Simulation summary

formula & space group & functional & K0 [GPa] \\
\hline
La5Sc & Cmmm, no. 65 & r2SCAN & 24 \\
V12FeSi3 & Pmmm & r2SCAN & 197 \\